First-principles data

Task: estimate the PBEsol on HSE06 geometries result for the Mg_B defect in zinc blende boron nitride (charge +1, spin 1, about C3v symmetry, nucleus: B with 4 N at 1.56 to 1.57 Å, 2.77 Å from the atom with the most spin, mean of 3 alike) (remark: probably depends on the cell's size).
Answer: ¹¹B Fermi contact term A_iso -1.49 MHz, ¹¹B anisotropic hyperfine constant b (A∥ = a + 2b) 0.17 MHz, e²qQ/h for ¹¹B -0.07 MHz and spin density integrated over the atom's Voronoi cell -0.001 electrons